m-hafnium(IV) oxide, barium replacing hafnium next to the oxygen vacancy (Ba_Hf–V_O), in its lowest form at each charge by DD-r2SCAN (remark: not checked against measurements) → charge-state -2 relaxation volume, Fermi level pinned to the valence band edge 14.3 Å³, V_rel (q = -2, EF = CBM) 11.8 Å³, biaxial strain coefficient of the formation energy ((001) plane, tensile strain positive) in charge state -2, Fermi energy at the valence-band maximum -347 meV/%, strain coefficient of the formation energy for uniaxial stress along [100], tension positive, charge state q = -2, EF = VBM -145 meV/%
4H-carborundum, nitrogen replacing carbon next to nitrogen replacing carbon (N_C–N_C), in its lowest form at each charge by DD-r2SCAN (remark: not checked against measurements) → relaxation volume in charge state 0 -0.8 Å³, dE_f/dε for biaxial strain in the (001) plane, tension positive, q = 0 -62 meV/%, strain derivative of the defect formation energy for uniaxial stress along [100] (tensile strain positive), charge state 0, minimum over defect orientations -63 meV/%, maximum ∂E_form/∂ε over orientations, uniaxial tension along [100] with lateral relaxation, charge state 0 52 meV/%
alpha-quartz silicon(IV) oxide, carbon replacing oxygen next to a potassium interstitial (C_O–Kᵢ), in its lowest form at each charge by r²SCAN (remark: not checked against measurements) → charge-state -1 relaxation volume, Fermi level pinned to the valence band edge 31.6 Å³, V_rel (q = -1, EF = CBM) 16.7 Å³, biaxial strain coefficient of the formation energy ((001) plane, tensile strain positive) in charge state -1, Fermi energy at the valence-band maximum -143 meV/%, strain derivative of the defect formation energy for uniaxial stress along [100] (tensile strain positive), charge state -1, EF at the VBM, minimum over defect orientations -82 meV/%, max ∂E_form/∂ε for [100] uniaxial stress, tension positive, maximum taken over orientations, charge state q = -1, εF = VBM -22 meV/%
gallium mononitride (GaN), manganese replacing gallium next to interstitial nitrogen (Mn_Ga–Nᵢ), in its lowest form at each charge by HSE06 (remark: not checked against measurements) → relaxation volume in charge state 0 12.0 Å³, dE_f/dε for biaxial strain in the (001) plane, tension positive, q = 0 -275 meV/%, strain derivative of the defect formation energy for uniaxial stress along [100] (tensile strain positive), charge state 0, minimum over defect orientations -130 meV/%, maximum ∂E_form/∂ε over orientations, uniaxial tension along [100] with lateral relaxation, charge state 0 -21 meV/%
α-aluminum(III) oxide, carbon replacing oxygen next to fluorine replacing oxygen (C_O–F_O), in its lowest form at each charge by r²SCAN (remark: not checked against measurements) → relaxation volume in charge state 0 7.7 Å³
TaN (P-62m), S trapped at a vacancy of Ta, the lowest of the inequivalent Ta sites, S next to 1 Ta and 3 N by r²SCAN (remark: rough, from a coarse k-mesh) → trace of the relaxation volume tensor 2.1 Å³
monoclinic gallium sesquioxide, titanium replacing gallium next to the gallium vacancy (Ti_Ga–V_Ga), in its lowest form at each charge by r²SCAN (remark: not checked against measurements) → charge-state -2 relaxation volume, Fermi level pinned to the valence band edge 2.9 Å³, V_rel (q = -2, EF = CBM) -11.5 Å³, biaxial strain coefficient of the formation energy ((001) plane, tensile strain positive) in charge state -2, Fermi energy at the valence-band maximum 38 meV/%, strain coefficient of the formation energy for uniaxial stress along [100], tension positive, charge state q = -2, EF = VBM -85 meV/%
gallium monoarsenide (GaAs), iron replacing gallium next to the gallium vacancy (Fe_Ga–V_Ga), in the lowest form on its migration path by DD-r2SCAN (remark: the same calculation in r2SCAN missed its lab check) → charge-state -3 relaxation volume, Fermi level pinned to the valence band edge -12.3 Å³, V_rel (q = -3, EF = CBM) -66.7 Å³